{"formula": "Ag5Au3", "sg": "P4/mmm", "xc": "PET-MAD-S 1.6 (machine-learned potential)", "wavenumber of the lowest-lying optical phonon at the Brillouin zone centre (negative if imaginary) [cm-1]": 32.59}
{"formula": "sodium hydrogen selenide", "sg": "#129", "xc": "SevenNet-l3i5+D3(BJ) (machine-learned potential)", "wavenumber of the lowest-lying optical phonon at the Brillouin zone centre (negative if imaginary) [cm-1]": -120.0}
{"formula": "C14H16N2O6", "sg": "P-1", "xc": "r²SCAN+D3(BJ)", "wavenumber of the lowest-lying optical phonon at the Brillouin zone centre (negative if imaginary) [cm-1]": 53.12}
{"formula": "YCo2P2", "sg": "#139", "xc": "LDA", "wavenumber of the lowest-lying optical phonon at the Brillouin zone centre (negative if imaginary) [cm-1]": 181.7}
{"formula": "Sr4MgSe5", "sg": "#139", "xc": "MACE-MPA-0 (machine-learned potential)", "wavenumber of the lowest-lying optical phonon at the Brillouin zone centre (negative if imaginary) [cm-1]": -129.1}
{"formula": "AgCd2AlTe4", "sg": "#121", "xc": "r²SCAN", "wavenumber of the lowest-lying optical phonon at the Brillouin zone centre (negative if imaginary) [cm-1]": 32.57}
{"formula": "Co5Ni6Al", "sg": "#71", "xc": "MACE-MPA-0 (machine-learned potential)", "wavenumber of the lowest-lying optical phonon at the Brillouin zone centre (negative if imaginary) [cm-1]": 129.4}
{"formula": "Ti3IrPt2Si3", "sg": "#156", "xc": "MACE-MPA-0 (machine-learned potential)", "wavenumber of the lowest-lying optical phonon at the Brillouin zone centre (negative if imaginary) [cm-1]": 46.73}
{"formula": "RbMg4Sb3", "sg": "#123", "xc": "PBE0", "wavenumber of the lowest-lying optical phonon at the Brillouin zone centre (negative if imaginary) [cm-1]": 37.65}
{"formula": "Fe4Pt2Au3", "sg": "#44", "xc": "EAM (force field)", "wavenumber of the lowest-lying optical phonon at the Brillouin zone centre (negative if imaginary) [cm-1]": 62.23}
{"formula": "Pt2Pd2GeSi3", "sg": "#6", "xc": "MACE-MPA-0 (machine-learned potential)", "wavenumber of the lowest-lying optical phonon at the Brillouin zone centre (negative if imaginary) [cm-1]": 45.96}
{"formula": "Fe7InN2", "sg": "#225", "xc": "PBEsol", "wavenumber of the lowest-lying optical phonon at the Brillouin zone centre (negative if imaginary) [cm-1]": 96.31}
{"formula": "Ni2Cu4Al", "sg": "#160", "xc": "PBEsol", "wavenumber of the lowest-lying optical phonon at the Brillouin zone centre (negative if imaginary) [cm-1]": 59.06}
{"formula": "CaTlO6I", "sg": "#149", "xc": "PBEsol", "wavenumber of the lowest-lying optical phonon at the Brillouin zone centre (negative if imaginary) [cm-1]": 51.57}
{"formula": "Ti6Ge2Si", "sg": "#189", "xc": "PBEsol", "wavenumber of the lowest-lying optical phonon at the Brillouin zone centre (negative if imaginary) [cm-1]": 134.7}
{"formula": "FePt5", "sg": "#12", "xc": "PET-OMat-S (machine-learned potential)", "wavenumber of the lowest-lying optical phonon at the Brillouin zone centre (negative if imaginary) [cm-1]": 70.36}
{"formula": "Mg3CoO4", "sg": "#65", "xc": "PBEsol", "wavenumber of the lowest-lying optical phonon at the Brillouin zone centre (negative if imaginary) [cm-1]": 202.6}
{"formula": "InSbSe2", "sg": "#15", "xc": "MACE-MPA-0 (machine-learned potential)", "wavenumber of the lowest-lying optical phonon at the Brillouin zone centre (negative if imaginary) [cm-1]": -132.3}
{"formula": "Mn6C2O", "sg": "#136", "xc": "CHGNet 0.3.0 (machine-learned potential)", "wavenumber of the lowest-lying optical phonon at the Brillouin zone centre (negative if imaginary) [cm-1]": -87.27}
{"formula": "C34H26", "sg": "P-1", "case": "at 1 GPa", "xc": "rVV10", "wavenumber of the lowest-lying optical phonon at the Brillouin zone centre (negative if imaginary) [cm-1]": 64.32}
{"formula": "CaNi2Ga", "sg": "#194", "xc": "PET-OMat-S (machine-learned potential)", "wavenumber of the lowest-lying optical phonon at the Brillouin zone centre (negative if imaginary) [cm-1]": 43.09}
{"formula": "InAl7As7Sb", "sg": "#8", "xc": "PET-OMat-S (machine-learned potential)", "wavenumber of the lowest-lying optical phonon at the Brillouin zone centre (negative if imaginary) [cm-1]": 47.49}
{"formula": "MgZr4N5", "sg": "Immm", "xc": "PBEsol", "wavenumber of the lowest-lying optical phonon at the Brillouin zone centre (negative if imaginary) [cm-1]": 141.2}
{"formula": "Sr3Mn2O5", "sg": "#71", "xc": "MACE-MPA-0 (machine-learned potential)", "wavenumber of the lowest-lying optical phonon at the Brillouin zone centre (negative if imaginary) [cm-1]": 15.26}